Calculations on SnAt2 [R-3m] with rVV10 yield a heat of formation of -0.59 eV atom⁻¹.